First-principles data

| compound | symmetry | case | theory | remark | result |
|---|---|---|---|---|---|
| Sr2Au3Al4Sb | P-4m2 | In substitutional on Au (In(Au)) (4-fold site), on 1 of 12 sublattice sites | HSE | - | substitution energy 0.6 eV |
| Ba2Au3AgGa4 | C222 | La substitutional on Ba (La(Ba)), on 1 of 6 sublattice sites | WC | doubtful: it includes the strain energy of another functional's geometry | substitution energy -0.3 eV |
| delafossite AgInO2 | R-3m | - | r²SCAN | - | mean electron effective mass 0.32 m_e |
| Pb2SeTe | Pmmn | - | GGA-PBEsol | - | calculated gap between filled and empty levels 0.000 eV |
| Mg5Sc3 | Cmmm | Nb substitutional on Sc (Nb(Sc)) (14-fold site), on 1 of 12 sublattice sites | r²SCAN | - | substitution energy 1.3 eV |
| B2 LiTl(110) slab | - | film thickness 16.9 Å | r2SCAN+SOC | - | density of states within about 0.2 eV of the Fermi level 0.282 states/eV per atom |
| CmAs | Fm-3m | (001) surface, 5.8 Å film | LDA | - | calculated band gap 0.0 eV |
| Ge6SnSe8 | - | neutral Sn-on-Se antisite defect (Sn(Se)) (next to 2 Ge and 1 Sn) in a sheet, 30-atom cell, chemical potentials of the pure elements | HSE | doubtful: it includes the strain energy of another functional's geometry | formation energy 1.6 eV |